First-principles data

DFT (r2SCAN) gives K3CdH5 in I4/mcm a ⟨q_Bader⟩(K) of 0.81 e, a ⟨q_Bader⟩(Cd) of 0.48 e and a ⟨q_Bader⟩(H) of -0.58 e. DFT (r2SCAN) predicts that CdCa2Cs3F9 in P-3m1 has a ⟨q_Bader⟩(Cs) of 0.91 e, a ⟨q_Bader⟩(Ca) of 1.67 e, a ⟨q_Bader⟩(Cd) of 1.49 e and a ⟨q_Bader⟩(F) of -0.84 e.